Simulation summary

Task: estimate the DFT-r2SCAN result for an In atom (bonded to 5 O and 1 H; to 6 O without the defect; 2.04 Å from the defect) at an O vacancy holding one H (charge +1; as H on metal; the missing O was bonded to 1 In and 2 Zn; nearest metals Zn at 1.9 Å, Zn at 2.0 Å, In at 2.1 Å, In at 3.3 Å and Ga at 3.4 Å) in amorphous In-Ga-Zn-O (In:Ga:Zn = 3:1:2) (remark: such values missed their lab check, which had only other elements; a learned potential made the glass; the sign means little, as η is near 1).
Answer: ¹¹⁵In NMR quadrupolar coupling parameter C_Q 49 MHz and η_Q 0.99

Q: What does DFT-r2SCAN give for an In atom (bonded to 5 O; to 4 O without the defect; 2.68 Å from the defect) at interstitial H (charge -1; as a hydroxyl; nearest metals Zn at 2.3 Å, Zn at 2.6 Å, In at 2.7 Å, In at 2.7 Å and In at 3.0 Å) in amorphous In-Zn oxide (In:Zn = 5:1) (remark: such values missed their lab check, which had only other elements; a learned potential made the glass; it may ionize in a larger cell; metals trap two of the electrons, and in HSE06 such forms are almost never as stable as charge +1; includes a lasting rearrangement of the glass)?
A: The ¹¹⁵In NMR quadrupolar coupling parameter C_Q is 351 MHz and the η_Q is 0.69.

Task: estimate the r²SCAN with semicore states result for an In atom (bonded to 6 O at 2.08 to 2.57 Å) in a-InGaO (In:Ga = 1:5) (defect-free, quenched sample 3) (remark: such values missed their lab check, which had only other elements; a learned potential made the glass).
Answer: ¹¹⁵In NMR quadrupolar coupling parameter C_Q -189 MHz

Q: What does LAK on r²SCAN geometries give for an In atom (bonded to 5 O; 3.04 Å from the defect) at interstitial H (charge -1; as H on metal; nearest metals In at 1.7 Å, Ga at 2.6 Å, In at 2.8 Å, In at 3.0 Å and In at 3.4 Å) in a-InGaO (In:Ga = 2:1) (remark: such values missed their lab check, which had only other elements; a learned potential made the glass; usually not the lowest form at this charge; includes a lasting rearrangement of the glass)?
A: The ¹¹⁵In NMR quadrupolar coupling parameter C_Q is -221 MHz.

Q: What does LAK on r²SCAN geometries give for an In atom (bonded to 5 O at 2.02 to 2.36 Å) in amorphous In-Ga-Zn-O (In:Ga:Zn = 4:1:1) (defect-free, quenched sample 6) (remark: such values missed their lab check, which had only other elements; a learned potential made the glass; the sign means little, as η is near 1)?
A: The ¹¹⁵In NMR quadrupolar coupling parameter C_Q is -249 MHz.

Q: What does HSE06 on r²SCAN geometries give for an In atom (bonded to 5 O; 2.56 Å from the defect) at interstitial H (charge -1; as a hydroxyl; nearest metals Ga at 2.4 Å, In at 2.6 Å, In at 2.7 Å, In at 2.7 Å and In at 3.2 Å) in amorphous In-Ga-Zn-O (In:Ga:Zn = 10:1:1) (remark: such values missed their lab check, which had only other elements; a learned potential made the glass; metals trap two of the electrons, and in HSE06 such forms are almost never as stable as charge +1; includes a lasting rearrangement of the glass)?
A: The ¹¹⁵In NMR quadrupolar coupling parameter C_Q is 213 MHz.

Task: estimate the LAK on r²SCAN geometries result for an In atom (bonded to 6 O at 2.13 to 2.32 Å) in amorphous In-Ga-Zn-O (In:Ga:Zn = 3:2:1) (defect-free, quenched sample 8) (remark: such values missed their lab check, which had only other elements; a learned potential made the glass).
Answer: ¹¹⁵In NMR quadrupolar coupling parameter C_Q 190 MHz

Q: What does HSE06 on r²SCAN geometries give for an In atom (bonded to 5 O; 2.88 Å from the defect) at interstitial H (charge -1; as H on metal; nearest metals In at 1.7 Å, In at 2.1 Å, In at 2.9 Å, Ga at 3.0 Å and In at 3.6 Å) in a-InGaO (In:Ga = 3:1) (remark: such values missed their lab check, which had only other elements; a learned potential made the glass; usually not the lowest form at this charge; includes a lasting rearrangement of the glass)?
A: The ¹¹⁵In NMR quadrupolar coupling parameter C_Q is 308 MHz.